Relaxed structures from a DFT study of Cl on C's site at the threading edge (a-type) dislocation in SiC (P63mc)

They can include metastable forms and reference structures, such as a clean host or a free molecule. Learned potentials proposed many of the starting structures, and made any amorphous part.

The defect in the dipole's cell (C239ClSi240, charge -1), relaxed in r2SCAN:
480
Lattice="13.9724 -16.1839 0.0157 16.7774 16.1839 -0.0009 0 0 10.0766" pbc="T T T"
Si 21.334 -8.527 0.017
Si 16.617 -5.831 0.014
Si 19.746 -5.725 0.028
Si 22.88 -5.71 0.022
Si 8.894 -3.329 0.008
Si 11.84 -3.193 0.012
Si 14.883 -3.138 0.02
Si 18.021 -3.038 0.038
Si 21.317 -2.839 0.046
Si 9.93 -0.516 0.009
Si 12.94 -0.437 0.016
Si 15.996 -0.374 0.038
Si 4.063 2.111 0.006
Si 7.652 2.106 0.024
Si 10.847 2.252 0.008
Si 13.93 2.315 0.012
Si 16.931 2.377 0.017
Si 19.835 2.536 0.015
Si 9.012 4.925 0.005
Si 12.131 5.006 0.005
Si 15.19 5.043 0.007
Si 18.196 5.099 0.009
Si 21.194 5.168 0.007
Si 10.477 7.705 0.001
Si 4.799 -0.78 0.073
Si 7.098 -0.8 0.108
Si 19.136 -0.25 0.134
C 5.951 -3.483 1.844
C 26.629 -0.395 1.848
C 23.696 -0.249 1.785
C 25.572 2.342 1.824
C 22.616 2.466 1.847
C 14.875 -13.963 1.884
C 13.516 -11.268 1.883
C 16.644 -11.309 1.901
C 10.457 -11.235 1.865
C 9.003 -8.595 1.872
C 12.046 -8.597 1.883
C 15.121 -8.586 1.897
C 18.236 -8.558 1.909
C 21.334 -8.522 1.915
C 7.479 -6.016 1.871
C 10.497 -5.958 1.884
C 13.523 -5.902 1.896
C 16.607 -5.843 1.908
C 19.754 -5.706 1.923
C 22.893 -5.711 1.921
C 8.891 -3.356 1.885
C 3.02 -3.277 1.881
C 11.834 -3.219 1.9
C 14.861 -3.165 1.911
C 17.988 -3.052 1.937
C 24.633 -3.06 1.89
C 4.668 -0.693 1.921
C 7.265 -0.747 1.94
C 1.85 -0.496 1.864
C 10.005 -0.535 1.887
C 12.928 -0.45 1.899
C 15.906 -0.397 1.915
C 29.633 -0.439 1.875
C 18.849 -0.157 1.92
C 4.13 2.092 1.891
C 7.518 2.066 1.906
C 10.775 2.226 1.9
C 13.873 2.304 1.896
C 28.56 2.263 1.863
C 16.853 2.396 1.891
C 19.783 2.498 1.876
C 5.829 4.824 1.893
C 8.98 4.901 1.905
C 12.103 4.986 1.898
C 15.162 5.036 1.892
C 24.207 5.023 1.86
C 18.176 5.076 1.884
C 21.191 5.107 1.876
C 22.724 7.635 1.87
C 10.467 7.694 1.898
C 13.566 7.702 1.889
C 16.619 7.703 1.884
C 19.655 7.674 1.877
C 21.198 10.203 1.869
C 18.179 10.317 1.879
C 12.059 10.395 1.884
C 15.143 10.371 1.881
C 16.824 13.026 1.878
C 13.778 13.064 1.875
C 21.411 -2.823 1.958
Si 13.244 -14.855 2.505
Si 11.943 -12.152 2.503
Si 15.035 -12.181 2.512
Si 10.51 -9.484 2.51
Si 13.571 -9.49 2.517
Si 16.675 -9.491 2.524
Si 19.793 -9.498 2.528
Si 8.997 -6.863 2.517
Si 5.945 -6.835 2.516
Si 12.025 -6.833 2.521
Si 15.087 -6.785 2.527
Si 18.206 -6.704 2.533
Si 21.322 -6.651 2.535
Si 4.444 -4.265 2.51
Si 7.446 -4.301 2.513
Si 10.406 -4.208 2.522
Si 13.393 -4.117 2.53
Si 16.486 -4.033 2.539
Si 26.141 -3.997 2.519
Si 22.94 -3.84 2.53
Si 5.96 -1.787 2.508
Si 8.703 -1.608 2.523
Si 3.19 -1.517 2.526
Si 11.539 -1.431 2.526
Si 14.507 -1.372 2.531
Si 25.035 -1.277 2.468
Si 28.058 -1.339 2.502
Si 17.593 -1.239 2.531
Si 5.756 0.949 2.462
Si 9.29 1.194 2.508
Si 2.396 1.251 2.494
Si 12.434 1.328 2.522
Si 15.469 1.388 2.527
Si 26.977 1.373 2.487
Si 18.404 1.497 2.505
Si 24.028 1.509 2.451
Si 4.225 3.912 2.496
Si 7.429 3.903 2.502
Si 10.596 4.031 2.516
Si 13.685 4.093 2.522
Si 16.707 4.146 2.522
Si 25.681 4.093 2.488
Si 19.706 4.215 2.528
Si 22.67 4.187 2.51
Si 8.93 6.74 2.519
Si 12.035 6.791 2.52
Si 15.104 6.805 2.521
Si 18.139 6.812 2.521
Si 21.185 6.817 2.519
Si 24.237 6.752 2.509
Si 19.666 9.395 2.517
Si 10.472 9.525 2.517
Si 13.587 9.487 2.514
Si 16.643 9.457 2.517
Si 15.263 12.143 2.508
Si 18.268 12.065 2.514
Si 17.085 14.802 2.502
Si 19.711 -3.805 2.552
Si 21.187 1.503 2.62
Si 22.109 -0.75 2.665
C 5.947 -1.874 4.325
C 24.06 1.516 4.339
C 13.289 -14.863 4.405
C 11.962 -12.161 4.399
C 15.05 -12.188 4.412
C 10.518 -9.488 4.4
C 13.576 -9.498 4.413
C 16.674 -9.504 4.426
C 19.792 -9.517 4.438
C 9 -6.869 4.399
C 5.942 -6.839 4.396
C 12.021 -6.845 4.412
C 15.074 -6.799 4.427
C 18.182 -6.749 4.442
C 21.312 -6.678 4.446
C 4.438 -4.291 4.383
C 7.447 -4.33 4.388
C 10.399 -4.233 4.405
C 13.362 -4.136 4.424
C 16.441 -4.063 4.443
C 26.15 -4.002 4.421
C 8.73 -1.687 4.402
C 3.232 -1.539 4.399
C 11.495 -1.459 4.421
C 14.443 -1.403 4.429
C 28.1 -1.353 4.397
C 17.466 -1.313 4.439
C 25.065 -1.286 4.362
C 5.683 1.042 4.411
C 9.257 1.188 4.426
C 2.43 1.254 4.406
C 12.374 1.315 4.428
C 15.401 1.372 4.432
C 27.017 1.362 4.384
C 18.329 1.53 4.424
C 21.171 1.663 4.419
C 4.226 3.92 4.407
C 7.417 3.876 4.417
C 10.578 4.017 4.42
C 13.658 4.08 4.423
C 16.679 4.142 4.42
C 25.699 4.093 4.383
C 19.666 4.25 4.406
C 22.694 4.227 4.387
C 8.922 6.722 4.423
C 12.024 6.783 4.42
C 15.093 6.799 4.416
C 18.122 6.821 4.406
C 21.179 6.824 4.396
C 24.246 6.765 4.394
C 19.661 9.39 4.395
C 10.467 9.519 4.424
C 13.589 9.483 4.413
C 16.644 9.456 4.404
C 15.283 12.134 4.401
C 18.284 12.057 4.394
C 17.133 14.784 4.398
C 19.624 -3.947 4.466
C 22.906 -3.848 4.452
Cl 20.624 -1.087 4.686
Si 23.588 -0.238 4.811
Si 14.896 -13.972 5.033
Si 13.522 -11.28 5.03
Si 16.642 -11.321 5.034
Si 10.461 -11.246 5.022
Si 9.004 -8.601 5.032
Si 12.043 -8.609 5.035
Si 15.115 -8.598 5.041
Si 18.223 -8.588 5.049
Si 7.475 -6.035 5.037
Si 10.489 -5.976 5.04
Si 13.506 -5.914 5.045
Si 5.945 -3.529 5.043
Si 8.879 -3.414 5.046
Si 3.044 -3.293 5.029
Si 11.8 -3.236 5.045
Si 24.653 -3.021 5.036
Si 4.781 -0.713 4.997
Si 1.922 -0.508 5.047
Si 29.679 -0.451 5.034
Si 26.645 -0.408 5.007
Si 7.507 2.022 5.038
Si 4.125 2.104 5.015
Si 10.749 2.216 5.044
Si 28.579 2.248 5.02
Si 25.57 2.331 5.003
Si 19.763 2.506 5.049
Si 22.622 2.47 5.004
Si 5.825 4.807 5.031
Si 8.972 4.874 5.032
Si 12.092 4.973 5.04
Si 15.15 5.022 5.045
Si 24.216 5.026 5.022
Si 18.159 5.08 5.044
Si 21.187 5.092 5.023
Si 22.72 7.624 5.031
Si 10.464 7.68 5.038
Si 13.565 7.696 5.038
Si 16.616 7.701 5.038
Si 19.652 7.665 5.035
Si 21.194 10.187 5.035
Si 18.187 10.31 5.032
Si 12.065 10.398 5.034
Si 15.152 10.368 5.032
Si 16.854 13.018 5.026
Si 13.805 13.068 5.017
Si 21.331 -8.545 5.054
Si 16.584 -5.863 5.056
Si 19.707 -5.794 5.06
Si 22.883 -5.739 5.062
Si 14.813 -3.175 5.054
Si 17.909 -3.075 5.075
Si 7.243 -1.006 5.092
Si 9.939 -0.555 5.067
Si 12.867 -0.467 5.057
Si 15.831 -0.405 5.062
Si 18.649 -0.138 5.126
Si 13.837 2.286 5.053
Si 16.814 2.381 5.066
Si 21.215 -3.187 5.153
C 23.517 -0.34 6.772
C 14.883 -13.965 6.927
C 13.516 -11.266 6.92
C 16.636 -11.308 6.93
C 10.455 -11.237 6.908
C 9.01 -8.577 6.913
C 12.044 -8.591 6.922
C 15.117 -8.585 6.934
C 18.231 -8.579 6.949
C 7.482 -6.001 6.911
C 10.49 -5.943 6.922
C 13.514 -5.894 6.935
C 5.948 -3.503 6.904
C 3.038 -3.287 6.898
C 8.86 -3.347 6.913
C 11.8 -3.213 6.93
C 14.838 -3.161 6.945
C 24.606 -3.05 6.927
C 5.125 -0.788 6.871
C 6.761 -0.807 6.888
C 2.044 -0.511 6.929
C 9.786 -0.541 6.945
C 12.84 -0.457 6.943
C 15.863 -0.403 6.95
C 26.62 -0.412 6.894
C 29.695 -0.448 6.922
C 4.12 2.113 6.919
C 7.585 2.096 6.936
C 10.788 2.238 6.94
C 13.864 2.301 6.943
C 25.541 2.32 6.885
C 28.565 2.256 6.907
C 16.853 2.367 6.949
C 22.645 2.544 6.876
C 19.739 2.569 6.918
C 5.835 4.802 6.933
C 8.995 4.91 6.927
C 12.107 4.994 6.932
C 15.162 5.035 6.933
C 18.161 5.107 6.924
C 24.219 5.056 6.902
C 21.188 5.159 6.896
C 10.467 7.695 6.933
C 13.566 7.71 6.929
C 16.615 7.72 6.922
C 19.65 7.698 6.911
C 22.727 7.663 6.908
C 21.196 10.215 6.908
C 18.182 10.329 6.912
C 12.054 10.407 6.927
C 15.147 10.385 6.919
C 16.851 13.03 6.91
C 13.786 13.072 6.908
C 21.332 -8.54 6.953
C 16.601 -5.85 6.951
C 19.736 -5.754 6.966
C 22.872 -5.722 6.961
C 17.966 -3.074 6.967
C 21.271 -2.912 6.991
C 18.846 -0.292 6.956
Si 13.373 -13.044 7.549
Si 12 -10.363 7.55
Si 8.971 -10.315 7.548
Si 4.573 -2.499 7.541
Si 26.264 -2.176 7.545
Si 23.073 -2.064 7.519
Si 0.572 0.449 7.546
Si 25.162 0.549 7.478
Si 28.225 0.49 7.54
Si 22.309 0.836 7.478
Si 27.092 3.181 7.533
Si 24.137 3.321 7.536
Si 21.202 3.46 7.548
Si 13.638 11.293 7.547
Si 16.706 11.26 7.549
Si 18.425 13.899 7.547
Si 15.387 13.965 7.539
Si 16.534 -13.11 7.56
Si 15.09 -10.388 7.557
Si 18.232 -10.429 7.567
Si 7.489 -7.719 7.555
Si 10.522 -7.701 7.557
Si 13.567 -7.686 7.561
Si 16.658 -7.67 7.57
Si 19.769 -7.612 7.58
Si 22.876 -7.577 7.578
Si 5.953 -5.188 7.558
Si 8.956 -5.094 7.563
Si 11.96 -4.999 7.563
Si 15.011 -4.959 7.571
Si 18.116 -4.887 7.584
Si 21.297 -4.786 7.617
Si 24.49 -4.848 7.563
Si 7.332 -2.544 7.567
Si 10.232 -2.324 7.566
Si 13.237 -2.247 7.571
Si 16.297 -2.186 7.586
Si 19.447 -2.051 7.608
Si 3.759 0.34 7.56
Si 8.077 0.34 7.586
Si 11.215 0.46 7.575
Si 14.266 0.52 7.582
Si 17.25 0.607 7.616
Si 20.088 0.881 7.568
Si 5.846 2.931 7.567
Si 9.125 3.1 7.561
Si 12.275 3.2 7.567
Si 15.317 3.259 7.578
Si 18.257 3.375 7.578
Si 7.391 5.782 7.557
Si 10.522 5.872 7.559
Si 13.617 5.922 7.562
Si 22.72 5.944 7.55
Si 16.649 5.966 7.564
Si 19.666 5.977 7.559
Si 21.191 8.499 7.554
Si 12.023 8.607 7.556
Si 15.102 8.612 7.556
Si 18.146 8.583 7.555
Si 19.727 11.151 7.551
C 13.344 -13.03 9.442
C 11.993 -10.351 9.441
C 8.964 -10.307 9.43
C 7.493 -7.7 9.435
C 10.526 -7.69 9.445
C 5.959 -5.155 9.43
C 8.975 -5.075 9.447
C 4.518 -2.483 9.423
C 7.391 -2.501 9.435
C 26.221 -2.175 9.446
C 23.035 -2.061 9.437
C 3.572 0.371 9.428
C 8.271 0.382 9.443
C 0.48 0.464 9.428
C 28.157 0.501 9.428
C 25.073 0.568 9.37
C 22.057 0.842 9.4
C 20.412 0.858 9.445
C 27.068 3.199 9.414
C 24.11 3.325 9.409
C 18.305 3.374 9.447
C 21.208 3.509 9.415
C 19.67 5.998 9.438
C 22.725 5.965 9.428
C 21.196 8.515 9.435
C 15.101 8.619 9.449
C 18.143 8.593 9.442
C 19.714 11.159 9.44
C 13.621 11.299 9.443
C 16.691 11.271 9.443
C 18.377 13.913 9.438
C 15.342 13.972 9.435
C 16.509 -13.097 9.463
C 15.085 -10.376 9.458
C 18.235 -10.425 9.473
C 13.573 -7.672 9.457
C 16.667 -7.658 9.471
C 19.774 -7.592 9.484
C 22.876 -7.564 9.482
C 11.978 -4.981 9.458
C 15.034 -4.944 9.469
C 18.137 -4.867 9.485
C 21.306 -4.75 9.514
C 24.476 -4.844 9.463
C 10.285 -2.298 9.455
C 13.293 -2.23 9.467
C 16.365 -2.175 9.486
C 19.551 -2.052 9.517
C 11.323 0.485 9.455
C 14.362 0.54 9.468
C 17.409 0.62 9.474
C 5.851 2.893 9.465
C 9.156 3.119 9.468
C 12.313 3.219 9.464
C 15.359 3.277 9.459
C 7.392 5.788 9.464
C 10.531 5.887 9.463
C 13.63 5.934 9.457
C 16.663 5.971 9.45
C 12.021 8.615 9.454
Si 26.532 -0.385 10.04
Si 23.41 -0.264 10.035
Si 25.496 2.328 10.024
Si 14.835 -13.957 10.071
Si 13.498 -11.258 10.07
Si 16.623 -11.299 10.081
Si 10.436 -11.23 10.059
Si 9.001 -8.575 10.071
Si 12.04 -8.584 10.073
Si 15.116 -8.575 10.08
Si 18.235 -8.565 10.088
Si 7.482 -5.982 10.076
Si 10.499 -5.936 10.079
Si 13.528 -5.88 10.083
Si 5.948 -3.44 10.06
Si 3.006 -3.28 10.076
Si 24.576 -3.032 10.067
Si 1.913 -0.497 10.059
Si 29.615 -0.434 10.067
Si 28.516 2.266 10.054
Si 22.58 2.516 10.062
Si 5.836 4.804 10.071
Si 24.196 5.045 10.063
Si 13.574 7.717 10.076
Si 16.625 7.719 10.078
Si 19.656 7.706 10.077
Si 22.729 7.668 10.072
Si 21.2 10.233 10.073
Si 18.174 10.332 10.073
Si 12.047 10.417 10.067
Si 15.138 10.39 10.07
Si 16.815 13.042 10.068
Si 13.753 13.084 10.061

The defect in the dipole's cell (C239ClSi240, charge +1), relaxed in r2SCAN:
480
Lattice="13.9724 -16.1839 0.0157 16.7774 16.1839 -0.0009 0 0 10.0766" pbc="T T T"
Si 18.235 -8.567 0.014
Si 21.335 -8.529 0.02
Si 16.612 -5.838 0.014
Si 19.746 -5.728 0.029
Si 22.885 -5.712 0.022
Si 8.894 -3.33 0.009
Si 11.838 -3.197 0.013
Si 14.876 -3.146 0.02
Si 18.011 -3.05 0.034
Si 21.326 -2.839 0.039
Si 9.929 -0.518 0.01
Si 12.934 -0.441 0.016
Si 15.98 -0.382 0.033
Si 19.124 -0.26 0.048
Si 4.064 2.11 0.009
Si 7.65 2.106 0.026
Si 10.843 2.251 0.011
Si 13.922 2.316 0.013
Si 16.921 2.387 0.016
Si 9.011 4.924 0.007
Si 12.129 5.006 0.007
Si 15.186 5.048 0.007
Si 18.193 5.108 0.005
Si 10.478 7.705 0.003
Si 4.801 -0.779 0.074
Si 7.1 -0.8 0.109
C 5.953 -3.482 1.844
C 26.621 -0.396 1.849
C 23.673 -0.247 1.793
C 18.723 -0.132 1.844
C 25.572 2.341 1.825
C 22.634 2.477 1.827
C 14.875 -13.963 1.886
C 13.517 -11.27 1.884
C 16.645 -11.309 1.903
C 10.459 -11.237 1.865
C 9.005 -8.595 1.871
C 12.047 -8.599 1.883
C 15.122 -8.588 1.899
C 18.238 -8.556 1.911
C 21.334 -8.519 1.918
C 7.481 -6.016 1.87
C 10.499 -5.96 1.884
C 13.525 -5.903 1.897
C 16.608 -5.848 1.909
C 19.757 -5.7 1.925
C 22.891 -5.704 1.922
C 8.893 -3.358 1.885
C 3.021 -3.276 1.881
C 11.837 -3.22 1.901
C 14.865 -3.165 1.914
C 17.988 -3.059 1.94
C 24.632 -3.058 1.89
C 4.671 -0.692 1.922
C 7.271 -0.747 1.94
C 1.849 -0.496 1.865
C 10.011 -0.535 1.889
C 12.936 -0.45 1.899
C 15.913 -0.391 1.915
C 29.63 -0.44 1.876
C 4.131 2.093 1.893
C 7.518 2.066 1.908
C 10.775 2.225 1.902
C 13.871 2.304 1.898
C 28.56 2.261 1.863
C 16.84 2.405 1.893
C 19.772 2.5 1.862
C 5.83 4.825 1.896
C 8.981 4.902 1.907
C 12.102 4.987 1.9
C 15.16 5.038 1.893
C 24.212 5.025 1.856
C 18.175 5.077 1.882
C 21.192 5.108 1.87
C 22.725 7.634 1.868
C 10.467 7.697 1.9
C 13.565 7.703 1.89
C 16.619 7.703 1.884
C 19.656 7.674 1.874
C 21.199 10.203 1.868
C 18.179 10.317 1.878
C 12.059 10.396 1.884
C 15.143 10.371 1.881
C 16.824 13.026 1.878
C 13.777 13.063 1.875
C 21.413 -2.795 1.96
Si 24.039 1.509 2.447
Si 13.249 -14.856 2.506
Si 11.947 -12.153 2.504
Si 15.037 -12.182 2.513
Si 10.512 -9.483 2.509
Si 13.572 -9.492 2.518
Si 16.676 -9.493 2.526
Si 19.793 -9.501 2.531
Si 8.998 -6.862 2.516
Si 5.946 -6.831 2.514
Si 12.024 -6.835 2.522
Si 15.084 -6.792 2.529
Si 18.205 -6.709 2.536
Si 21.324 -6.655 2.536
Si 4.446 -4.263 2.51
Si 7.447 -4.301 2.513
Si 10.406 -4.21 2.523
Si 13.389 -4.122 2.532
Si 16.477 -4.052 2.543
Si 26.147 -4 2.519
Si 22.949 -3.844 2.529
Si 5.964 -1.786 2.509
Si 8.706 -1.61 2.525
Si 3.192 -1.516 2.526
Si 11.539 -1.435 2.529
Si 14.5 -1.38 2.537
Si 25.036 -1.281 2.466
Si 28.059 -1.342 2.502
Si 5.753 0.951 2.465
Si 9.285 1.191 2.51
Si 2.398 1.251 2.495
Si 12.425 1.328 2.525
Si 15.452 1.395 2.533
Si 26.985 1.372 2.486
Si 21.207 1.546 2.542
Si 18.374 1.552 2.514
Si 4.225 3.912 2.499
Si 7.428 3.902 2.505
Si 10.593 4.03 2.518
Si 13.679 4.097 2.525
Si 25.687 4.096 2.487
Si 16.698 4.162 2.525
Si 19.706 4.231 2.516
Si 22.679 4.204 2.497
Si 8.93 6.739 2.522
Si 12.034 6.792 2.522
Si 15.103 6.81 2.522
Si 18.14 6.82 2.518
Si 21.186 6.826 2.514
Si 24.241 6.759 2.505
Si 19.667 9.4 2.515
Si 10.475 9.525 2.517
Si 13.59 9.487 2.515
Si 16.645 9.46 2.516
Si 15.266 12.142 2.509
Si 18.27 12.067 2.514
Si 17.086 14.801 2.503
Si 19.711 -3.816 2.555
Si 17.542 -1.294 2.554
Si 22.106 -0.791 2.665
C 5.947 -1.875 4.325
C 24.062 1.502 4.341
C 21.191 1.802 4.343
C 13.291 -14.865 4.406
C 11.964 -12.163 4.399
C 15.051 -12.188 4.414
C 10.518 -9.491 4.4
C 13.577 -9.5 4.414
C 16.676 -9.503 4.428
C 19.793 -9.517 4.44
C 9 -6.872 4.398
C 5.942 -6.84 4.394
C 12.021 -6.848 4.412
C 15.075 -6.802 4.429
C 18.187 -6.744 4.444
C 21.313 -6.679 4.448
C 4.439 -4.291 4.382
C 7.447 -4.331 4.388
C 10.399 -4.236 4.405
C 13.361 -4.14 4.425
C 16.441 -4.07 4.446
C 26.151 -4.005 4.422
C 8.729 -1.689 4.403
C 3.233 -1.539 4.399
C 11.492 -1.463 4.421
C 14.434 -1.407 4.43
C 28.1 -1.357 4.397
C 17.443 -1.327 4.443
C 25.064 -1.294 4.36
C 5.686 1.043 4.413
C 9.256 1.186 4.428
C 2.431 1.253 4.408
C 12.374 1.313 4.43
C 15.401 1.37 4.434
C 27.02 1.359 4.383
C 18.339 1.507 4.428
C 4.227 3.919 4.409
C 7.417 3.875 4.419
C 10.578 4.016 4.422
C 13.658 4.079 4.425
C 16.682 4.134 4.422
C 25.699 4.088 4.382
C 19.673 4.245 4.398
C 22.693 4.229 4.378
C 8.922 6.721 4.425
C 12.024 6.783 4.422
C 15.095 6.796 4.416
C 18.126 6.816 4.403
C 21.18 6.823 4.392
C 24.245 6.763 4.391
C 19.662 9.389 4.394
C 10.467 9.52 4.425
C 13.59 9.481 4.413
C 16.646 9.454 4.404
C 15.285 12.132 4.401
C 18.285 12.056 4.394
C 17.133 14.783 4.398
C 19.637 -3.928 4.468
C 22.906 -3.842 4.452
Cl 20.534 -0.995 4.666
Si 23.621 -0.25 4.83
Si 14.901 -13.973 5.035
Si 13.526 -11.282 5.031
Si 16.645 -11.323 5.037
Si 10.467 -11.246 5.023
Si 9.007 -8.6 5.032
Si 12.045 -8.611 5.036
Si 15.115 -8.603 5.043
Si 7.476 -6.034 5.036
Si 10.489 -5.978 5.04
Si 13.505 -5.92 5.047
Si 5.945 -3.528 5.043
Si 8.879 -3.416 5.047
Si 3.045 -3.292 5.029
Si 11.797 -3.239 5.047
Si 24.663 -3.031 5.041
Si 4.781 -0.714 4.999
Si 1.924 -0.508 5.049
Si 29.684 -0.451 5.035
Si 26.656 -0.409 5.009
Si 7.502 2.021 5.04
Si 4.126 2.103 5.018
Si 10.742 2.216 5.047
Si 28.587 2.248 5.021
Si 25.587 2.33 5.006
Si 22.685 2.501 5.026
Si 5.825 4.804 5.034
Si 8.969 4.871 5.034
Si 12.087 4.973 5.042
Si 15.145 5.023 5.048
Si 24.228 5.033 5.021
Si 18.154 5.085 5.045
Si 21.19 5.102 5.024
Si 22.723 7.628 5.03
Si 10.462 7.676 5.04
Si 13.564 7.695 5.04
Si 16.616 7.701 5.038
Si 19.653 7.669 5.034
Si 21.196 10.19 5.034
Si 18.188 10.312 5.031
Si 12.068 10.394 5.036
Si 15.155 10.367 5.033
Si 16.857 13.018 5.027
Si 13.811 13.064 5.019
Si 18.226 -8.592 5.052
Si 21.331 -8.553 5.057
Si 16.582 -5.873 5.059
Si 19.714 -5.803 5.065
Si 22.884 -5.754 5.067
Si 14.806 -3.183 5.058
Si 17.903 -3.092 5.083
Si 7.243 -1.007 5.093
Si 9.934 -0.556 5.069
Si 12.854 -0.468 5.06
Si 15.803 -0.406 5.069
Si 13.827 2.289 5.056
Si 16.804 2.379 5.072
Si 19.727 2.529 5.069
Si 21.236 -3.22 5.169
Si 18.593 -0.158 5.163
C 23.512 -0.343 6.771
C 14.884 -13.966 6.929
C 13.517 -11.268 6.921
C 16.638 -11.308 6.932
C 10.455 -11.239 6.908
C 9.01 -8.578 6.911
C 12.045 -8.593 6.922
C 15.118 -8.587 6.936
C 7.483 -6.002 6.91
C 10.491 -5.945 6.921
C 13.514 -5.897 6.936
C 5.949 -3.503 6.904
C 3.039 -3.287 6.898
C 8.86 -3.348 6.913
C 11.8 -3.216 6.93
C 14.836 -3.165 6.947
C 24.606 -3.052 6.929
C 5.126 -0.788 6.872
C 6.76 -0.807 6.89
C 2.045 -0.512 6.93
C 9.786 -0.543 6.946
C 12.837 -0.46 6.945
C 26.62 -0.415 6.894
C 29.696 -0.45 6.922
C 4.121 2.113 6.922
C 7.584 2.095 6.938
C 10.787 2.237 6.942
C 13.863 2.3 6.946
C 25.543 2.318 6.885
C 28.566 2.254 6.908
C 22.648 2.542 6.88
C 19.741 2.568 6.918
C 5.835 4.801 6.935
C 8.994 4.909 6.93
C 12.106 4.994 6.934
C 15.163 5.033 6.934
C 18.163 5.106 6.922
C 24.22 5.056 6.899
C 21.189 5.161 6.892
C 10.467 7.695 6.935
C 13.567 7.709 6.93
C 16.617 7.719 6.921
C 19.651 7.699 6.909
C 22.728 7.663 6.905
C 21.196 10.215 6.907
C 18.184 10.329 6.911
C 12.054 10.406 6.928
C 15.149 10.383 6.92
C 16.852 13.029 6.91
C 13.787 13.07 6.909
C 18.233 -8.579 6.951
C 21.332 -8.54 6.956
C 16.602 -5.853 6.954
C 19.738 -5.751 6.968
C 22.872 -5.721 6.963
C 17.963 -3.078 6.969
C 21.271 -2.893 6.986
C 15.859 -0.405 6.954
C 18.831 -0.294 6.979
C 16.855 2.363 6.952
Si 8.977 -10.312 7.548
Si 4.574 -2.498 7.541
Si 26.271 -2.18 7.547
Si 23.081 -2.07 7.52
Si 0.576 0.448 7.547
Si 28.232 0.49 7.542
Si 25.174 0.551 7.483
Si 22.317 0.836 7.484
Si 27.1 3.183 7.535
Si 24.15 3.327 7.537
Si 21.206 3.47 7.544
Si 22.724 5.951 7.548
Si 13.641 11.291 7.548
Si 16.708 11.261 7.549
Si 18.427 13.899 7.547
Si 15.391 13.963 7.54
Si 16.537 -13.111 7.563
Si 13.378 -13.044 7.55
Si 12.004 -10.364 7.551
Si 15.092 -10.39 7.559
Si 18.233 -10.433 7.57
Si 7.492 -7.716 7.554
Si 10.524 -7.701 7.557
Si 13.567 -7.689 7.562
Si 16.657 -7.676 7.572
Si 19.77 -7.619 7.583
Si 22.876 -7.583 7.582
Si 5.955 -5.187 7.558
Si 8.957 -5.095 7.564
Si 11.958 -5.002 7.564
Si 15.008 -4.966 7.573
Si 18.113 -4.897 7.586
Si 24.494 -4.853 7.564
Si 21.298 -4.796 7.619
Si 7.332 -2.544 7.567
Si 10.23 -2.325 7.567
Si 13.231 -2.251 7.572
Si 16.288 -2.193 7.588
Si 19.44 -2.065 7.604
Si 3.761 0.34 7.562
Si 8.075 0.339 7.588
Si 11.209 0.459 7.578
Si 14.254 0.521 7.584
Si 17.235 0.606 7.623
Si 20.085 0.882 7.56
Si 5.846 2.929 7.57
Si 9.121 3.099 7.564
Si 12.269 3.201 7.57
Si 15.309 3.262 7.579
Si 18.25 3.381 7.578
Si 7.39 5.779 7.56
Si 10.519 5.871 7.561
Si 13.614 5.923 7.564
Si 16.646 5.97 7.564
Si 19.666 5.985 7.557
Si 21.192 8.504 7.553
Si 12.024 8.605 7.558
Si 15.103 8.613 7.557
Si 18.147 8.587 7.554
Si 19.729 11.153 7.551
C 13.344 -13.032 9.444
C 11.994 -10.353 9.441
C 8.966 -10.307 9.428
C 7.494 -7.701 9.434
C 10.528 -7.691 9.444
C 5.96 -5.156 9.429
C 8.976 -5.076 9.447
C 4.519 -2.482 9.423
C 7.393 -2.501 9.435
C 26.221 -2.176 9.447
C 23.036 -2.059 9.436
C 3.572 0.371 9.429
C 8.274 0.382 9.444
C 0.479 0.463 9.429
C 28.155 0.5 9.429
C 25.068 0.565 9.375
C 22.056 0.841 9.395
C 20.415 0.863 9.437
C 27.069 3.197 9.415
C 24.116 3.327 9.404
C 18.301 3.374 9.444
C 21.208 3.511 9.409
C 16.662 5.97 9.449
C 19.67 5.999 9.435
C 22.726 5.965 9.425
C 21.197 8.515 9.434
C 15.102 8.618 9.449
C 18.144 8.593 9.441
C 19.715 11.159 9.439
C 13.622 11.298 9.444
C 16.691 11.27 9.443
C 18.377 13.913 9.438
C 15.342 13.972 9.436
C 16.51 -13.097 9.465
C 15.085 -10.378 9.46
C 18.237 -10.424 9.475
C 13.574 -7.674 9.458
C 16.667 -7.66 9.473
C 19.776 -7.588 9.487
C 22.876 -7.561 9.485
C 11.979 -4.983 9.459
C 15.035 -4.946 9.471
C 18.137 -4.868 9.488
C 24.478 -4.844 9.464
C 21.306 -4.741 9.517
C 10.287 -2.299 9.456
C 13.294 -2.232 9.469
C 16.364 -2.177 9.488
C 19.546 -2.055 9.512
C 11.326 0.484 9.458
C 14.363 0.537 9.471
C 17.401 0.618 9.486
C 5.852 2.893 9.468
C 9.157 3.119 9.471
C 12.313 3.218 9.467
C 15.357 3.275 9.461
C 7.393 5.79 9.467
C 10.532 5.887 9.466
C 13.63 5.934 9.458
C 12.022 8.614 9.455
Si 26.538 -0.388 10.039
Si 23.412 -0.268 10.032
Si 25.503 2.33 10.024
Si 22.589 2.524 10.041
Si 14.837 -13.958 10.073
Si 13.5 -11.259 10.071
Si 16.623 -11.301 10.083
Si 10.44 -11.229 10.059
Si 9.003 -8.572 10.07
Si 12.041 -8.585 10.074
Si 15.115 -8.579 10.082
Si 7.483 -5.98 10.075
Si 10.499 -5.937 10.079
Si 13.525 -5.884 10.084
Si 5.949 -3.439 10.06
Si 3.008 -3.279 10.076
Si 24.584 -3.037 10.065
Si 1.915 -0.497 10.06
Si 29.618 -0.435 10.068
Si 28.521 2.266 10.055
Si 19.829 2.546 10.073
Si 5.836 4.802 10.074
Si 24.202 5.053 10.059
Si 21.196 5.177 10.076
Si 13.575 7.718 10.077
Si 16.625 7.723 10.077
Si 19.657 7.712 10.074
Si 22.731 7.673 10.069
Si 21.202 10.236 10.072
Si 18.175 10.335 10.073
Si 12.052 10.414 10.067
Si 15.141 10.391 10.07
Si 16.817 13.042 10.068
Si 13.758 13.082 10.061
